When the (110) surface of GdCrO4 [I41/amd] (5.1 Å film) is calculated with GGA-PBEsol, the total magnetic moment per atom is 1.33 μB/atom. When a neutral missing P atom (V(P)) in orthorhombic CsNa2P [Pmmn, no. 59] (32 atoms per supercell, pure elements as reference) is calculated with GGA-PBEsol, the formation enthalpy is 2.29 eV. When an Au atom occupying a Ni lattice site (Au(Ni)) (site 2 of 3) in orthorhombic Y2Ni4ZnAs3 [C222, no. 21] (1-in-12 replacement) is calculated with GGA-PBEsol, the density of states within about 0.4 eV of the Fermi energy is 0.513 states/eV per atom. We ran SOGGA on the (110) surface of HfRhCuZn [F-43m] (10.9 Å film) and found that its density of states within about 0.2 eV of the Fermi energy is 0.695 states/eV per atom. We ran r2SCAN+rVV10 on monoclinic BaSrCo4O6 [C2/m, no. 12] and found that its cell volume per atom is 13.7 Å³ per atom. We ran SevenNet-l3i5 (machine-learned potential) on tetragonal TiIrCoGe [I-4m2, no. 119] and found that its enthalpy of formation is -0.58 eV atom⁻¹. We ran HSE06 hybrid DFT on cubic VRuRhZn(110) [F-43m, no. 216] (slab thickness = 8.4 Å) and found that its calculated electronic band gap is 0.00 eV. We ran GGA-PBEsol on monoclinic Cs2HfCl4Br2(100) [C2/m, no. 12] (slab thickness = 12.7 Å) and found that its calculated electronic band gap is 3.71 eV. When a Ta atom occupying a Cd lattice site (Ta(Cd)) in CdTe (1-in-16 replacement) is calculated with GGA-PBEsol (remark: doubtful: the moment doesn't fit the electron count, so bands are partly filled on this k-mesh), the net spin magnetization integrated over the cell is 2.75 μ_B and the highest spin magnetic moment among all atomic sites is 1.348 μ_B. We ran GGA-PBEsol on a P atom occupying an O lattice site (P(O)) in rhombohedral Sr4IrO6 [R-3c, no. 167] (1-in-24 replacement) (remark: doubtful) and found that its substitution energy E_sub is 4.31 eV. We ran revM11 on an In atom occupying a Ga lattice site (In(Ga)) in monoclinic Sr3Ga2P4 [C2/c, no. 15] (1-in-8 replacement) and found that its calculated widest band gap in the vicinity of the Fermi level is 6.000 eV and its calculated electronic gap between occupied and empty levels is 6.000 eV. When an As atom occupying a Nb lattice site (As(Nb)) (8-fold site) in hexagonal Nb5Si3 [P6_3/mcm, no. 193] (1-in-20 replacement) is calculated with GGA-PBEsol, the substitution energy E_sub is 2.19 eV. We ran r2SCAN meta-GGA on a neutral missing As atom (V(As)) (site 3 of 4) in monoclinic In4GaPAs4 [Cm, no. 8] (30-atom supercell) and found that its mean outward NN displacement Δr around the defect is -0.037 Å and its maximum host-atom displacement is 0.562 Å. When orthorhombic Sc4HfN5(010) [Immm, no. 71] (slab thickness = 8.9 Å) is calculated with HSE06 hybrid DFT, the calculated electronic band gap is 0.00 eV. We ran r2SCAN+SOC on HfTiN2 [P63/mmc] and found that its calculated electronic band gap is 0.00 eV. We ran HSE06 hybrid DFT on orthorhombic LaPt3Al2(110) [Cmcm, no. 63] (slab thickness = 19.0 Å) and found that its vacuum work function is 3.62 eV.